Formula, Symmetry, Case, Functional, Remark, Result, experimental value
Al7N2P2As3, Cm, at the lattice parameters of Ga7N2P2As3, HSE06, -, calculated minimum direct energy gap 1.624 eV; hole eff. mass (directional harmonic avg.) 0.405 m₀, -
AgCu5P, P4/mmm, -, WC, -, calculated VBM–CBM gap 0.00 eV, -
HfSc2PdCu2Zn3, Amm2, -, PBEsol, -, cell volume per atom 15.9 Å³ per atom, -
GeSbTe3, P2_1/m, [010]–[100] shear strain: +2.25%, HSE06, doubtful, density of states N(E) averaged over approximately EF ± 0.2 eV 0.404 states/eV per atom, -
Co2Au6Ni, Fmmm, -, r2SCAN, -, net spin moment 0.48 μB/atom, -
CaHgZnSi2, I-4m2, -, HSE06, -, E_form -0.16 eV atom⁻¹, -
Mn2Co21B6, Fm-3m, -1.5% biaxial strain parallel to (001), r2SCAN, -, net spin moment 1.22 μB/atom, -
β-stannous selenide, -, "uniaxial ε_[001] = +2%, ε⊥ = 0", LDA, doubtful: the gap is so narrow that the bands may be inverted, hole eff. mass (directional harmonic avg.) 0.077 m₀, "unstrained SnSe (orthorhombic, Pnma): hole mass = 0.15 m_e (density-of-states)"